Calculated properties

LDA predicts that Fe3Co2 (P-3m1) has a density of electronic states g(E) within roughly 0.2 eV on either side of the Fermi level of 0.709 states/eV per atom, a spin polarisation of the electronic states near the Fermi level of -53.17 % and a max. atomic spin moment m$_{s}$ of 2.677 Bohr magnetons.
WC predicts that MoTa$_{4}$Zr (Amm2) (+1.5% isotropic strain within the (010) plane) has a density of electronic states g(E) within roughly 0.2 eV on either side of the Fermi level of 1.324 states/eV per atom.
optB88-vdW+SOC gives MoBaSe$_{3}$ (P6$_{3}$/mmc) (remark: doubtful) a density of electronic states g(E) within roughly 0.2 eV on either side of the Fermi level of 0.451 states/eV per atom.
r²SCAN gives AuAg2Te2 (C2/m) (-1.2% biaxial strain in the (010) plane) a density of electronic states g(E) within roughly 0.2 eV on either side of the Fermi level of 0.236 states/eV per atom.
r2SCAN+SOC predicts that MoTi$_{2}$Ge$_{6}$ (C222) has a density of electronic states g(E) within roughly 0.2 eV on either side of the Fermi level of 0.311 states/eV per atom.
r²SCAN gives CuMg$_{2}$ (P$\bar{3}$m1) (at the lattice parameters of Al$_{2}$Cu) a density of electronic states g(E) within roughly 0.2 eV on either side of the Fermi level of 0.293 states/eV per atom.
PBEsol gives Pd$_{2}$Pt$_{5}$Nb (I4/mmm) a density of electronic states g(E) within roughly 0.2 eV on either side of the Fermi level of 0.948 states/eV per atom.
PBEsol gives CuTmGe (P6$_{3}$mc) (uniaxial [11$\bar{2}$0] strain of +2.4%, laterally clamped) a density of electronic states g(E) within roughly 0.2 eV on either side of the Fermi level of 2.865 states/eV per atom, a spin polarisation of the electronic states near the Fermi level of -84.59 %, a max. atomic spin moment m$_{s}$ of 1.450 Bohr magnetons, an E$_{strain}$ of 5.973 meV atom⁻¹ and a uniaxial tensile stress (negative in compression) of 4.100 GPa.
r²SCAN gives ZnMnGe (P4/nmm) (on the lattice of MgMnGe) a density of electronic states g(E) within roughly 0.2 eV on either side of the Fermi level of 0.484 states/eV per atom, a spin polarisation of the electronic states near the Fermi level of -32.47 % and a max. atomic spin moment m$_{s}$ of 3.709 Bohr magnetons.
rSCAN predicts that NbBaF6 (Fm-3m, No. 225) (fixed SrNbF6 cell) (remark: doubtful: the average over energy may be far from the value at the Fermi level itself, and can even change the other way) has a density of electronic states g(E) within roughly 0.2 eV on either side of the Fermi level of 1.691 states/eV per atom.
AM05 gives Ru$_{4}$VTi$_{3}$ (P4/mmm) a density of electronic states g(E) within roughly 0.2 eV on either side of the Fermi level of 0.575 states/eV per atom.
PBEsol predicts that PtPd$_{2}$W (I4/mmm) (+1.5% isotropic strain within the (001) plane) has a density of electronic states g(E) within roughly 0.2 eV on either side of the Fermi level of 0.641 states/eV per atom, a ⟨v$_{F}$⟩ of 4.325 10⁵ m/s, an E$_{strain}$ of 8.136 meV atom⁻¹ and an average in-plane stress (tensile positive) of 5.599 GPa.
PBEsol predicts that BaZn2Si (Cmcm) has a density of electronic states g(E) within roughly 0.2 eV on either side of the Fermi level of 0.325 states/eV per atom, an arithmetic mean of the Voigt and Reuss shear moduli of 29.28 GPa, a Young's modulus (Voigt–Reuss–Hill average) of 73.80 GPa, a structural energy difference relative to the R3m form of -38.99 meV atom⁻¹, a Poisson's ratio ν$_{H}$ in the Hill approximation of 0.260 and a polycrystalline longitudinal sound velocity of 4.023 km s⁻¹.
rMS-RPBEl gives Ti3InO (Cmcm) (at 9 GPa) a density of electronic states g(E) within roughly 0.2 eV on either side of the Fermi level of 0.541 states/eV per atom.
HSE06 predicts that MgRu$_{2}$Nb (Fm$\bar{3}$m) has a density of electronic states g(E) within roughly 0.2 eV on either side of the Fermi level of 0.531 states/eV per atom and a ⟨v$_{F}$⟩ of 5.497 10⁵ m/s.
r²SCAN gives AlZr$_{3}$O (Cmcm) a density of electronic states g(E) within roughly 0.2 eV on either side of the Fermi level of 0.504 states/eV per atom.
LDA gives CdZnS2 (P4/mmm) a density of electronic states g(E) within roughly 0.2 eV on either side of the Fermi level of 0.210 states/eV per atom and a ⟨v$_{F}$⟩ of 3.761 10⁵ m/s.
HSE12 gives GaV$_{2}$C MAX phase (+2% isotropic strain within the (0001) plane) a density of electronic states g(E) within roughly 0.2 eV on either side of the Fermi level of 0.397 states/eV per atom, an E$_{strain}$ of 10.91 meV atom⁻¹ and an average in-plane stress (tensile positive) of 6.747 GPa.
PBEsol+D3 gives Pb$_{4}$AlLi$_{3}$La$_{2}$ (P$\bar{4}$m2) a density of electronic states g(E) within roughly 0.2 eV on either side of the Fermi level of 0.144 states/eV per atom.
HSEsol gives NbPt3 (Pmmn) a density of electronic states g(E) within roughly 0.2 eV on either side of the Fermi level of 0.395 states/eV per atom.
LDA gives NiCu$_{5}$V$_{2}$ (P$\bar{4}$m2) a density of electronic states g(E) within roughly 0.2 eV on either side of the Fermi level of 0.734 states/eV per atom.
rVV10 gives ReTiSTe$_{3}$ (P3m1) a density of electronic states g(E) within roughly 0.2 eV on either side of the Fermi level of 0.676 states/eV per atom.
optB88-vdW gives InCuSTe (R3m) a density of electronic states g(E) within roughly 0.2 eV on either side of the Fermi level of 0.318 states/eV per atom.
HSE06 predicts that Mo2Al3 (I4/mmm) (at 1.5 GPa) has a density of electronic states g(E) within roughly 0.2 eV on either side of the Fermi level of 0.307 states/eV per atom.
SCAN+rVV10 gives OsRb$_{3}$O$_{4}$ (I4/mmm) (remark: doubtful: the average over energy may be far from the value at the Fermi level itself, and can even change the other way) a density of electronic states g(E) within roughly 0.2 eV on either side of the Fermi level of 0.662 states/eV per atom.
vdW-DF3-opt1 gives NiTa$_{2}$As (P2$_{1}$/m) (+2% isotropic strain within the (100) plane) a density of electronic states g(E) within roughly 0.2 eV on either side of the Fermi level of 0.552 states/eV per atom.
vdW-DF2 gives TaPtS$_{2}$Te$_{2}$ (P3m1) a density of electronic states g(E) within roughly 0.2 eV on either side of the Fermi level of 0.601 states/eV per atom.
MS-B86bl predicts that NiSbSe$_{4}$ (C2/m) (at 2 gigapascals) has a density of electronic states g(E) within roughly 0.2 eV on either side of the Fermi level of 0.598 states/eV per atom.
PBEsol gives Ni$_{4}$CuCo$_{3}$ (Cm) (-1.5% isotropic strain within the (001) plane) a density of electronic states g(E) within roughly 0.2 eV on either side of the Fermi level of 1.122 states/eV per atom, a spin polarisation of the electronic states near the Fermi level of -71.19 %, a max. atomic spin moment m$_{s}$ of 1.707 Bohr magnetons, an E$_{strain}$ of 6.990 meV atom⁻¹ and an average in-plane stress (tensile positive) of -7.356 GPa.
r²SCAN predicts that Sn2ZnN (P63/mmc) (remark: doubtful) has a density of electronic states g(E) within roughly 0.2 eV on either side of the Fermi level of 0.370 states/eV per atom.
rev-vdW-DF2 gives bcc Nb (uniaxial strain ∥ [001]: -2%) a density of electronic states g(E) within roughly 0.2 eV on either side of the Fermi level of 1.549 states/eV per atom, a ⟨v$_{F}$⟩ of 5.488 10⁵ m/s, an E$_{strain}$ of 3.293 meV atom⁻¹ and a uniaxial tensile stress (negative in compression) of -2.993 GPa.
PBEsol gives Ag2CoSiTe4 (I-4) (remark: not the ground state) a density of electronic states g(E) within roughly 0.2 eV on either side of the Fermi level of 0.545 states/eV per atom, a spin polarisation of the electronic states near the Fermi level of -27.54 % and a max. atomic spin moment m$_{s}$ of 1.699 Bohr magnetons.